DFT results

According to a mean-field microkinetic model on r2SCAN+rVV10//rev-vdW-DF2 (worse than guessing on published processes), thermal ALD of Ru on Ru(0001) from Ru(CH2CHCH2)2(cod), then CH3CH2I, then H2 (doses: 10 Pa for 2 s then 100 Pa for 10 s then 100 Pa for 10 s, with 5 s purges, cod: 1,5-cyclooctadiene) (remark: this model missed its lab check; the model has no sink for the precursor's carbon, so any that stays limits growth; self-limited growth, with solid C favoured) has a net Ru deposition per ALD cycle at 400 °C of 0.46 atoms/nm². At the a mean-field microkinetic model on RPBE//rev-vdW-DF2 (worse than guessing on published processes) level, thermal ALD of RuSi on Ru/Si-terminated CsCl-type RuSi(110) from Ru(chd)(CO)3, then SiH2I2 (doses: 10 Pa for 2 s then 100 Pa for 10 s, with 5 s purges, chd: 1,3-cyclohexadiene) (remark: this model missed its lab check; growth from the precursor alone may be false; the model has no sink for the precursor's carbon, so any that stays limits growth; some by-products' volatility is assumed; no growth of RuSi; that may be false, as this functional puts deposition too far uphill) shows a net Ru deposition per ALD cycle at 400 °C of 0.00 atoms/nm² and a net Si deposition per ALD cycle at 400 °C of 0.00 atoms/nm².